[hybrid DFT (HSE06)] ilmenite TiFeO3 (R-3): magnetic moment = 0.80 μ_B/atom
[r2SCAN+D3(BJ)] tungstenite (tungsten disulphide) (#194), -2% isotropic strain within the (0001) plane: a = 3.105 Å, unit-cell parameter c = 12.49 Å, mass per unit volume = 7.895 g/cc, average nearest-neighbour interatomic distance = 2.392 Å, minimum distance from W to its nearest neighbors = 2.392 Å, first-shell W bond distance (max.) = 2.392 Å [experimental value: unstrained WS2 (2H, P63/mmc): density = 7.732 g/cm³ (calculated from X-ray cell); unstrained WS2 (tungstenite, P63/mmc): a = 3.154, c = 12.362 Å]
[SOGGA11] Pd2GeSb (Pmc21): density of states within about 0.2 eV of the Fermi energy = 0.461 states/eV per atom
[r2SCAN+SOC] ordered YP0.75Sb0.25 (#65): heat of formation = -1.72 eV atom⁻¹